Within r²SCAN+rVV10, In(OH)3 in Cc, #9 (window: 2500 4000) is found to have a frequency of the strongest IR mode between 2500 and 4000 cm⁻¹ of 3412 1/cm, a band strength A of the most intense infrared absorption within 2500–4000 cm⁻¹ of 1131 km/mol per formula unit, an integrated infrared intensity per unit volume over the 2500–4000 cm⁻¹ region of 57.45 km/mol per Å³, a strength of the most intense infrared absorption line from 2500 to 4000 cm⁻¹, normalised to the whole-spectrum total of 21 % and a highest zone-centre vibrational wavenumber excluding the longitudinal-optical (LO) shift of 3641 1/cm.